According to harmonic transition-state theory on optB88-vdW//rev-vdW-DF2, the reaction CH3CH2I* → CH3CHI* + H* on Ru(0001) precovered with 5.9 CH3 per nm² (1.02 nm² cell) (remark: the same calculation in rev-vdW-DF2 missed its lab check on clean surfaces' barriers; the barrier may be too high, as the path starts above the reactants' lowest state; any barrier to entering the layer is left out) has a log₁₀ of the reaction probability per gas-surface collision at 300 °C, without blocking by the layer of -3.6. According to harmonic transition-state theory on rev-vdW-DF2, the reaction Al(CH3)3* → Al(CH3)2* + CH3* on Rh(111) precovered with 6.0 Cl per nm² (1.01 nm² cell) (remark: this method missed its lab check on clean surfaces' barriers; the layer rearranges into a higher form than its reference, and a lower one may exist; any barrier to entering the layer is left out; may be too fast, as any rise to the separated fragments isn't counted) has a log₁₀ of the reaction probability per gas-surface collision at 300 °C, without blocking by the layer of 0.0. According to harmonic transition-state theory on optB88-vdW//rev-vdW-DF2, the reaction N2O* → N2* + O* on Mo(110) precovered with 4.5 N(CH3)2 per nm² (1.12 nm² cell) (remark: the same calculation in rev-vdW-DF2 missed its lab check on clean surfaces' barriers; the barrier may be far too high, as the path may not begin at the reactant's lowest pose; the barrier may be far too high, as the top wasn't joined to the reactant; any barrier to entering the layer is left out; no saddle, as the path falls straight to the products) has a log₁₀ of the reaction probability per gas-surface collision at 300 °C, without blocking by the layer of 0.0. According to harmonic transition-state theory on RPBE//rev-vdW-DF2, the reaction Ir(MeCp)(chd)* → Ir(MeCp)* + chd* on Ir(111) precovered with 5.6 CO per nm² (1.61 nm² cell, chd: 1,3-cyclohexadiene) (remark: any barrier to entering the layer is left out; DFT didn't follow the whole path; may be too fast, as any rise to the separated fragments isn't counted) has a log₁₀ of the reaction probability per gas-surface collision at 300 °C, without blocking by the layer of -29.0.